Simulation summary

decomposition of surface-bound HCOOH to surface-bound COOH and H on Mo(321) with 2.7 coadsorbed CH$_{2}$CHCH$_{2}$ per nm², 1.11 nm² cell by harmonic transition-state theory on RPBE//rev-vdW-DF2 (remark: the barrier may be too high, as the path starts above the reactants' lowest state) => log10 of the forward rate constant in s⁻¹ (200 °C) 8.8, log10 of the forward rate constant in s⁻¹ (300 °C) 9.6, log10 of the forward rate constant in s⁻¹ (400 °C) 10.1, log10 of the backward rate constant in s⁻¹ (300 °C, per site at unit coverages) 2.9
reaction Ir(CH$_{2}$CHCH$_{2}$)$_{3}$* + O* → Ir(CH$_{2}$CHCH$_{2}$)$_{2}$(CH$_{2}$CCH$_{2}$)* + OH* on Ir(211) precovered with 7.7 O per nm², 1.82 nm² cell by optB88-vdW//rev-vdW-DF2 (remark: the same calculation in rev-vdW-DF2 missed its lab check on clean surfaces' barriers; the surface itself rearranges; the layer rearranges into a higher form than its reference, and a lower one may exist) => activation barrier from the separately adsorbed reactants 1.26 eV
zinc(II) oxide, strontium incorporated on the zinc sublattice, neutral, 1e20 defects/cm³ by r2SCAN + T-matrix and Boltzmann transport (remark: this method missed its lab check) => mean phonon-defect scattering rate from the mass change alone (1.5 THz) 0.13 ns⁻¹, mean phonon-defect scattering rate from the mass change alone (2 THz) 0.57 ns⁻¹, mean phonon-defect scattering rate from the mass change alone (3 THz) 6.6 ns⁻¹, mean phonon-defect scattering rate from the mass change alone (4 THz) 5.9 ns⁻¹
hydroxylated monoclinic ZrO2(-111), with 4.5 bridging OH per nm², Zr atom (in C9H17N2O3Zr; bonded to 2 N and 5 C, and to 2 O of the surface) of the adsorbed product of the step O-Zr(C5H5)(NMe2)2* + O3 → O-Zr(C5H5)(NMe2)(NMeCH2-OOOH)* (earlier: ZrCp(NMe2)3 binds at O-H and loses NMe2 as HNMe2), coverage 0.75 per nm² by PBEsol ΔSCF on r2SCAN+rVV10 geometries (remark: its lab check passed, but had no case like this; the product may have lower forms; less sure for a transition metal in a compound) => core-level Zr 3d5/2 binding-energy shift (relative to the substrate's own line) -0.30 eV
F-modified monoclinic HfO$_{2}$(001) carrying 7.6 bridging F per nm², after each of 3.8 O per nm² was replaced by 2 F, removal of one surface atom as HfF4(g), 1.05 nm² cell by RPBE//r2SCAN+rVV10 (remark: not checked against measurements; an upper bound; the starting surface has a lower form) => removal energy (at the easiest site found, with any ligands taken from the surface) 1.66 eV
a-InGaO (In:Ga = 1:2), In atom (bonded to 5 O; 3.99 Å from the defect) at an O vacancy (charge +2; the missing O was bonded to 2 Ga; nearest metals Ga at 1.9 Å, Ga at 2.7 Å, Ga at 2.8 Å, In at 2.8 Å and Ga at 3.1 Å) by r²SCAN (remark: such values missed their lab check, which had only other elements; a learned potential made the glass) => quadrupole coupling C_Q of ¹¹⁵In -236 MHz, field-gradient asymmetry η 0.47
adsorbate-free Rh (111) facet, adsorbed product of the step NH3 → NH2* + H* (NH3 dissociates at a bond to H), coverage 1.01 per nm² by r2SCAN on r2SCAN+rVV10 geometries (remark: the product may have lower forms) => work function with the adsorbate 4.67 eV
amorphous 2:1:3 indium-gallium-zinc oxide, O atom (bonded to 4 In; 3.71 Å from the defect) at interstitial H (charge -1; as a hydroxyl; nearest metals In at 2.3 Å, In at 2.5 Å, Zn at 2.5 Å, Zn at 2.6 Å and Zn at 2.7 Å) by LAK on r2SCAN geometries (remark: such values missed their lab check; a learned potential made the glass; metals trap two of the electrons, and in HSE06 such forms are almost never as stable as charge +1) => quadrupole coupling C_Q of ¹⁷O -1.26 MHz
F⁻-mediated splitting of GaCl$_{2}$(H$_{2}$O)-OGa(OH)$_{2}$(H$_{2}$O) (Ga$_{2}$O$_{3}$ model cluster) at its Ga–O bond under aqueous conditions, 3 further explicit waters, etchant at 1 mol/L, a path on which the metal first binds the new group by ωB97M-V/C-PCM//B3LYP-D4 (remark: this method missed its lab check; the change with temperature is unreliable; the metal has fewer neighbors than in many solids, so may react far more easily than its film; the metal may hold too few waters; ωB97M-V's barriers on metals are below measured ones; forms with a further bridge, which can be much lower, were left out) => log10 of the Eyring rate per bond in s⁻¹ (80 °C, 1 mol/L of etchant) 9.3
adsorbate-free Co (0001) facet, C atom (bonded to 3 H, and to 2 Co of the surface) of intact adsorbed AlMe2Cl, coverage 1.19 per nm² by PBEsol ΔSCF on r2SCAN+rVV10 geometries (remark: not checked against measurements; partly dissociated, with a bond stretched by over 18%; at best metastable, as a reacted form is lower) => core-level C 1s binding-energy shift (relative to C bonded to 3 H and Al in gaseous AlMe2Cl, after adding the adsorbate-free surface's work function) -0.80 eV
SiO$_{2}$/Si(001) under 1.5% biaxial compressive strain, Si atom (bonded to 3 O at 1.61 to 1.64 Å and 1 Si at 2.39 Å; 1.2 Å from the defect's centre; 3.3 Å into the amorphous SiO2 from the interface) at an O vacancy (charge 0; 2.7 Å into the amorphous SiO2 from the interface) in a stack by HSE06 (remark: one small model of the interface) => intrinsic-atomic-orbital (IAO) charge of Si (ground state) 1.40 e
amorphous 2:1:1 indium-gallium-zinc oxide, metal atom (of those within 4 Å) whose 1s level changes most at interstitial H (charge +1) by r²SCAN (remark: such values missed their lab check; a learned potential made the glass; some sites aren't minima in HSE06; some sites include a lasting rearrangement of the glass) => size of the quadrupole coupling C_Q of ⁶⁷Zn (mean over 7 sites where that is Zn) 31.7 MHz, size of the quadrupole coupling C_Q of ⁶⁷Zn (lowest of 7 sites where that is Zn) 9.0 MHz, size of the quadrupole coupling C_Q of ⁶⁷Zn (highest of 7 sites where that is Zn) 51.3 MHz, scatter (1σ) of the size of the quadrupole coupling C_Q of ⁶⁷Zn (over 7 sites where that is Zn) 17.1 MHz